Simulation summary

Zr4RhGe in I422, Sb substituting for Ge, 1 in 4 by DFT (r2SCAN) → density of electronic states g(E) within roughly 0.4 eV on either side of the Fermi level 0.950 states/eV per atom
B2 VRu, zinc incorporated on the vanadium sublattice (Zn_{V}), on 1 of 16 sublattice sites by HSE12 → density of electronic states g(E) within roughly 0.4 eV on either side of the Fermi level 0.722 states/eV per atom
tetragonal VTa2NbC4 in I-4m2, neutral niobium monovacancy (v_{Nb}), 32-atom supercell by r²SCAN+SOC → density of electronic states g(E) within roughly 0.4 eV on either side of the Fermi level 0.348 states/eV per atom
Ti2PtSiGe in Pmc21 by hybrid DFT (HSE06) → density of electronic states g(E) within roughly 0.4 eV on either side of the Fermi level 0.416 states/eV per atom, G_Hill 93.41 GPa, Hill Young's modulus E_H 238.3 GPa, Γ-point frequency of the computational cell's topmost phonon branch 432.8 cm-1, enthalpy of mixing ΔH_mix from the P4/mbm end members Ti2PtSi2 and Ti2PtGe2 -0.528 meV atom⁻¹, Poisson's ratio (Voigt–Reuss–Hill average) 0.275
CuAg5ZnO8 in Immm by DFT (PBEsol) → density of electronic states g(E) within roughly 0.4 eV on either side of the Fermi level 0.467 states/eV per atom, enthalpy of mixing ΔH_mix from the Fm-3m end members Cu6ZnO8 and Ag6ZnO8 -0.077 meV atom⁻¹
WMo2Cr in P4mm by r²SCAN+SOC → density of electronic states g(E) within roughly 0.4 eV on either side of the Fermi level 0.570 states/eV per atom
BaCaMg in C2/m, Zr substituting for Ca, 1 in 12 by DFT (r2SCAN) → density of electronic states g(E) within roughly 0.4 eV on either side of the Fermi level 1.220 states/eV per atom
tetragonal LiVO2 in I41/amd by r²SCAN+D3(BJ) → density of electronic states g(E) within roughly 0.4 eV on either side of the Fermi level 0.419 states/eV per atom, largest single-site spin moment (m_max) 1.546 Bohr magnetons
tetragonal Mn3Pt12Ga in P4/mmm by HSE03 → density of electronic states g(E) within roughly 0.4 eV on either side of the Fermi level 0.546 states/eV per atom, spin polarisation in the vicinity of the Fermi level 8.88 %, largest single-site spin moment (m_max) 4.364 Bohr magnetons
W4Cr5 in I4/mmm by DFT (PBEsol) → density of electronic states g(E) within roughly 0.4 eV on either side of the Fermi level 0.756 states/eV per atom
tetragonal SrSc2In3 in P4/mmm, silver incorporated on the indium sublattice (Ag_{In}) (14-fold site), on 1 of 12 sublattice sites by r²SCAN+SOC → density of electronic states g(E) within roughly 0.4 eV on either side of the Fermi level 0.632 states/eV per atom
monoclinic Ca3Ga5 in P21/m, neutral calcium monovacancy (V_{Ca}) (next to 6 Ca and 9 Ga), 32-atom supercell by DFT (PBEsol) → density of electronic states g(E) within roughly 0.4 eV on either side of the Fermi level 0.373 states/eV per atom